a-La2Si2O7, one He atom, most stable location in one simulation box, center-to-nearest-atom distance in undisturbed glass: 2.43 Å, shortest contact: He···O 2.54 Å
functional: r2SCAN+rVV10
remark: not checked against measurements; a learned potential made the glass
insertion energy (from the gas phase, negative when bound): 0.12 eV
zero-point energy (ZPE) contribution to the energy of solution: 0.05 eV

Rh(C2H4)2Cp adsorbed on Rh(211) precovered with 11.2 H per nm², cell cross-section 1.78 nm^2
functional: rev-vdW-DF2
net Bader charge of the adsorbate: -0.12 e
work function change upon adsorption, ΔΦ: -1.01 eV
highest harmonic wavenumber of the adsorbate: 3098 cm^-1

a-In–Ga–Zn–O with cation ratio In:Ga:Zn = 2:1:3, O atom (bonded to 1 Ga and 3 Zn; 3.84 Å from the defect) at interstitial H (charge +1; as a hydroxyl; nearest metals Zn at 2.6 Å, Ga at 2.8 Å, In at 2.8 Å, In at 2.8 Å and Ga at 2.9 Å)
functional: HSE06 on r2SCAN geometries
remark: such values missed their lab check; a learned potential made the glass; includes a lasting rearrangement of the glass
¹⁷O quadrupole coupling constant (C_Q): -3.88 MHz

the aqueous cleavage of the Si-O bond of SiF3-OSi(OH)3 (a cluster model of SiO2) by H3PO4, 6 further explicit waters, etchant at 1 mol/L, an alternative to the lowest path found, associative path
functional: ωB97M-V/C-PCM//B3LYP-D4
remark: this method missed its lab check
overall free-energy barrier ΔG‡ (25 °C, largest climb from the reactants or any earlier minimum): 61.8 kJ/mol

NO on Ru(0001) with 5.9 preadsorbed CH3 per nm², cell cross-section 1.02 nm^2
functional: rev-vdW-DF2
net Bader charge of the adsorbate: -0.77 e
work function change upon adsorption, ΔΦ: 0.49 eV
highest harmonic wavenumber of the adsorbate: 1327 cm^-1

wurtzite ZnO (No. 186), Li incorporated on the Zn sublattice complexed with Ag incorporated on the Zn sublattice (Li(Zn)–Ag(Zn)), charge 0, spin 1, about Cs symmetry, nucleus: O with 2 Zn at 1.98 Å, 1 Li at 2.05 Å and 1 Ag at 2.10 Å, 2.1 Å from the atom with the most spin
functional: DD-PBE0 on HSE06 geometries
isotropic part of the ¹⁷O hyperfine tensor: -22.4 MHz
anisotropic part b of the ¹⁷O hyperfine interaction (A∥ = a_iso + 2b): -36.4 MHz
CQ(¹⁷O): -9.42 MHz
∫(ρ↑ − ρ↓) dV over the atom's Voronoi cell: 0.494 electrons

Mo(110) (clean), gain peak (mostly the antisymmetric C-H stretch of CH3 bonded to C) in the infrared difference spectrum (after less before, reacting groups only, field normal to the surface, 20 cm-1 line width) of the step AlMe2(OiPr) → AlMe(OiPr)* + Me*, supercell cross-section 1.1 nm²
functional: r2SCAN+rVV10
remark: such values missed their lab check in r2SCAN+rVV10; the product may have lower forms
harmonic frequency: 3083 cm^-1

amorphous In-Ga-O with In:Ga = 1:5, Ga atom (bonded to 4 O; 3.30 Å from the defect) at an O vacancy (charge +2; the missing O was bonded to 1 In and 2 Ga; nearest metals Ga at 2.1 Å, Ga at 2.3 Å, In at 2.4 Å, Ga at 3.1 Å and Ga at 3.2 Å)
functional: HSE06 on r2SCAN geometries
remark: such values missed their lab check; a learned potential made the glass; includes a lasting rearrangement of the glass; the sign means little, as η is near 1
gallium-71 quadrupolar coupling C_Q: -19.6 MHz

diamond cubic Si, Zn substitutional complexed with an In substitutional (Zn(Si)–In(Si)), total magnetic moment 1 μB for q = 0 and 0 μB for q = -1
functional: r2SCAN
remark: depends on the cell's size; such energies were too low in their lab check
vertical luminescence energy for conduction-band electron capture, initial defect charge 0: 0.58 eV
vertical electron photoionization energy of the defect in charge state -1: 0.62 eV
vertical emission energy for radiative hole capture at charge state -1: 0.16 eV
vertical optical ionization energy, hole to the valence band, initial charge state 0: 0.19 eV

α-cristobalite SiO2(101) with 4.9 single silanols per nm², band of the O-H stretch of weakly hydrogen-bonded OH bonded to Si (one mode per cell) at the reacting site after the step O-Mo(NMe2)3* → O-MoH(NMe2)2* + MeN=CH2 (earlier: Mo(NMe2)4 binds at O-H and loses NMe2 as HNMe2), 1.6 nm² cell
functional: PBEsol
remark: the product may have lower forms
average length of the stretching bonds: 1.006 Å

gaseous InCl2(iPr-amd), name: dichloro(N,N'-diisopropylacetamidinato)indium
functional: ωB97M-V//ωB97X-D3(BJ)
In 5s contribution to the orbital occupied by the extra electron at the optimized anion geometry: 38 %
In 5p contribution to the orbital occupied by the extra electron at the optimized anion geometry: 24 %
Cl 3p contribution to the orbital occupied by the extra electron at the optimized anion geometry: 19 %
N 2p contribution to the orbital occupied by the extra electron at the optimized anion geometry: 9 %
contribution from outside the free atoms' occupied shells to the extra electron's orbital in the optimised anion: 5 %
RMS radius of the excess-electron orbital in the relaxed anion: 2.2 Å

O-enriched TiN(001)/monoclinic HfO2(010)/TiN(001) heterostructure (O excess of 3.7 nm⁻²), Ti atom (bonded to 1 H at 1.97 Å and 5 N at 2.02 to 2.17 Å; bonded to the added H; 4.1 Å into the electrode from the electrode's other outer plane) at interstitial H (2.7 Å into the electrode from the electrode's outer plane) in a stack
functional: LAK ΔSCF on r2SCAN geometries
remark: atoms' shifts narrowly missed their lab check; one small model of the interface
Ti 2p core-level shift relative to the same atom in the defect-free structure: -0.19 eV

cubic TiN (No. 225), (100) cleavage through a layer of substitutional Cr on Ti sites, Cr coverage 2.79 nm⁻², i.e. 1 per 4 surface primitive cells, neutral supercell, 2.12 Å interplanar spacing at the cut, both fracture faces terminated by Ti and N
functional: r2SCAN
largest magnetic moment on any atom after rigid separation by 0.25 Å: 2.38 μ_B
largest magnetic moment on any atom after rigid separation by 0.37 Å: 2.40 μ_B
largest magnetic moment on any atom after rigid separation by 0.45 Å: 2.43 μ_B
largest magnetic moment on any atom after rigid separation by 0.65 Å: 2.59 μ_B
largest magnetic moment on any atom after rigid separation by 0.9 Å: 2.74 μ_B
largest magnetic moment on any atom after rigid separation by 1.4 Å: 2.80 μ_B

beta-Ga2O3, O vacancy complexed with S incorporated on the O sublattice (V(O)–S(O)), 3-fold Ga-coordinated O site (mean distance 1.91 Å) and 4-fold Ga-coordinated O site (mean distance 2.01 Å), total magnetic moment 1 μB for q = +3 and 0 μB for q = +2
functional: r2SCAN
remark: one charge is never the lowest (negative U); the same atoms are lower as another defect; the pair isn't bound at some charges; one charge would lose its carrier to a band; such energies were too low in their lab check
vertical luminescence energy for conduction-band electron capture, initial defect charge +3: 2.11 eV

Ge-I, Si substitutional complexed with a Sb substitutional (Si(Ge)–Sb(Ge)), at the measured lattice, charge +1, atom: Sb with 1 Si at 2.58 Å and 3 Ge at 2.63 Å, part of the defect
functional: HSE06 ΔSCF on r2SCAN geometries
remark: such values missed their lab check, which had only other elements; one k-point can split like atoms by about 0.3 eV
ΔEB(Sb 3d) relative to Sb_Ge (q = +1): 0.04 eV

bare m-HfO2(001) surface, C atom (bonded to H and 3 F) of intact adsorbed CHF3, at a coverage of 0.95/nm²
functional: r2SCAN on r2SCAN+rVV10 geometries
remark: the surface is metastable, as it has a lower form; a bond of the surface opens; less sure, as electrons probably drifted into a level that the hole pulls down
final-state Bader charge of C, including the core-hole charge: 0.85 e
adsorbate's uptake of Bader electrons in response to core ionisation (overstates the charge transfer): 0.20

amorphous In-Zn-O with In:Zn = 2:1, O atom (bonded to 3 In and 1 Zn; 2.80 Å from the defect) at an O vacancy (charge +2; the missing O was bonded to 3 In; nearest metals In at 2.3 Å, In at 2.3 Å, In at 2.4 Å, Zn at 3.1 Å and In at 3.6 Å)
functional: r2SCAN
remark: not checked against measurements; a learned potential made the glass; without the cell's charged background, about 0.2 eV higher per unit of positive charge; with the core hole its sign may differ
initial-state chemical shift of the O 1s binding energy from its mean in the defect-free film: 0.90 eV
initial-state O 1s core-level binding energy shift relative to the same atom in the defect-free structure: 0.46 eV

HfO2:(Sc,Mo) in the polar Pca2₁ phase, on 6.25% and 3.12% of cation sites respectively, zero stress, single Hf29Sc2MoO64 SQS, lowest-energy unconstrained switching path found, 32 f.u. reversed
functional: HSE06 on r2SCAN+rVV10 geometries
theoretical E_gap (at the transition state): 3.09 eV

cubic BN (No. 216), Sn incorporated on the B sublattice (Sn(B)), in the q = +1 charge state
functional: PBEsol (partly with r2SCAN force constants) + T-matrix
remark: not checked against measurements; the defect's scattering is probably a little low; a charged defect's resonance can depend on the cell's size; from a small supercell, whose images affect the defect strongly
lowest phonon scattering resonance frequency (sharp or broad) from phase-shift analysis: 5.4 THz

RuClF4···TiCl3F product complex formed by gas-phase ligand exchange between RuF5 and TiCl4, S = 3/2
functional: r2SCAN-D4//ωB97X-D3(BJ)
remark: not checked against measurements
enthalpy relative to the separated reactants at 298 K: -187.3 kJ/mol

amorphous In-Ga-O with In:Ga = 1:2, O atom (bonded to 3 Ga; 2.48 Å from the defect) at interstitial H (charge -1; as H on metal; nearest metals Ga at 1.6 Å, Ga at 2.0 Å, Ga at 2.9 Å, Ga at 3.0 Å and In at 3.1 Å)
functional: LAK on r2SCAN geometries
remark: such values missed their lab check; a learned potential made the glass; usually not the lowest form at this charge
¹⁷O quadrupole coupling constant (C_Q): 5.74 MHz

hexagonal La2O3, N incorporated on the O sublattice complexed with Al incorporated on the La sublattice (N(O)–Al(La)), charge +2, spin 1/2, on the O site with 4 La at a mean 2.39 Å, about C1 symmetry, nucleus: O with 1 N at 1.37 Å and 5 La at 2.70 to 3.11 Å, 1.37 Å from the atom with the most spin
functional: HSE06
atomic p spin population ρp (PAW sphere): 0.199 electrons

a-InGaZnO4 cooled at a rate of 3 × 10¹² K/s, metal atom (of those within 4 Å) whose 1s level changes most at interstitial H (charge +1)
functional: LAK ΔSCF on r2SCAN geometries
remark: not checked against measurements; a learned potential made the glass; most sites include a lasting rearrangement of the glass
intersite spread in the chemical shift of the Zn 2p photoelectron binding energy (1σ, restricted to the 7 sites where that atom is Zn): 0.35 eV

cubic MgO (No. 225), Mg vacancy complexed with F incorporated on the O sublattice (V(Mg)–F(O)), defect charge +1, total spin 1, approximate point group Cs
functional: PBEsol on HSE06 geometries
remark: HSE06, which gave the structure, may spread the hole too far
integrated spin density summed over all F sites: 0.00 electrons
integrated spin density summed over all Mg sites: -0.02 electrons
integrated spin density summed over all O sites: 2.02 electrons